{"formula": "interstitial O2 in a-InGaZnO with In:Ga:Zn = 3:1:2", "case": "q = 0, molecular O2 (S = 1), no metal–O bonds", "xc": "DFT (r2SCAN)", "remark": "a learned potential made the glass", "O–O bond length [angstrom]": 1.205, "largest harmonic vibrational wavenumber with only the defect atoms free to move [cm⁻¹]": 1597, "average Bader charge of those O atoms [e]": -0.03}
{"formula": "the gas-phase ion-pair formation e⁻ + Ru(allyl)2(CO)2 → Ru(allyl)2(CO)⁻ + CO⁺ + e⁻", "xc": "ωB97M-V//ωB97X-D3(BJ)", "remark": "not checked against measurements", "minimum energy thermochemically required for the reaction at 0 K [eV]": 14.93}